Calculated properties

- LiMoO4Rb in P6_3: AM05 (remark: doubtful) conduction-band effective mass 5.07 mₑ
- rhombohedral GaLaO3 in R-3c, +3.6% shear strain between [0001] and [1-100]: r²SCAN strain energy 4.029 meV per atom, tangential stress 3.038 GPa
- AlHf3Mn4 in R-3m: LDA net magnetization 0.6 μB/atom
- Hf6MnAsP in P-6, spins ferromagnetic: LDA average DOS within approximately ±0.4 eV of the Fermi level 0.828 states/eV per atom, spin polarization near the Fermi level -0.15 %
- Mn6GaGe in P4/mmm, +2% biaxial strain in the (100) plane: HSE average DOS within approximately ±0.2 eV of the Fermi level 0.344 states/eV per atom, spin polarization near the Fermi level 13.73 %, maximum atom-resolved spin moment 4.545 μ_B
- B2Co2LaP3Y2 in I4/mmm: GGA-PBEsol calculated density 5.505 g/cm³, ⟨d_NN⟩ 2.296 Å, cell parameter a 3.894 Å, c lattice constant 21.84 Å, average P-site bond length (first coordination sphere) 2.632 Å
- BaGe2O5 in C2/m: PET-OMat-S (machine-learned potential) lowest optical phonon frequency at Γ (imaginary shown as negative) 51.79 cm^-1
- Au2Ni2O6Te in C2/m: AM05+U (remark: not the ground state) net magnetization 0.4 μB/atom
- β-Zn2V2O7 in C2/m, -4.5% biaxial strain in the (001) plane: GGA-PBEsol (remark: doubtful: it relaxed to a cell whose proportions differ from the given one's by over 8%) conduction-band effective mass 1.28 mₑ
- TeZn in R3m: TM theoretical minimum direct band gap 1.642 eV; vs experiment: TeZn (cubic, F-43m): band gap 2.26 eV (300 K)
- Ca2Ti2S3O3 in Fmm2: GGA-PBEsol mean atomic volume 16 Å^3/atom
- GaSb4Sc3Se4Te8 in Pm: r²SCAN0 (remark: doubtful) theoretical minimum direct band gap 0.915 eV